First-principles data

With RPBE//rev-vdW-DF2, we obtain for atomic H adsorbed on Mo(321) precovered with 2.4 (Cp) per nm² (1.67 nm² cell) (remark: the same calculation in rev-vdW-DF2 missed its lab check on clean surfaces; the layer has a lower arrangement that the search missed; the clean surface's cell may differ in width) a change in adsorption energy from the clean surface (positive if weaker) of 0.15 eV.

With rev-vdW-DF2, we obtain for Ru(CO)2 on CO-precovered Ru(0001) (7.9 CO/nm²) (in-plane cell area 1.02 nm²) (remark: this method missed its lab check on clean surfaces; an adsorbed state may be short-lived; a ligand is bound by another atom than usual) a change in adsorption energy from the clean surface (positive if weaker) of 1.07 eV.

With r2SCAN+rVV10//rev-vdW-DF2, we obtain for O(ads) on Ir(111) precovered with C5H5 at 1.9 groups/nm² (in-plane cell area 1.61 nm²) (remark: the same calculation in rev-vdW-DF2 missed its lab check on clean surfaces; the layer has a lower arrangement that the search missed; the clean surface's cell may differ in width) a change in adsorption energy from the clean surface (positive if weaker) of -0.01 eV.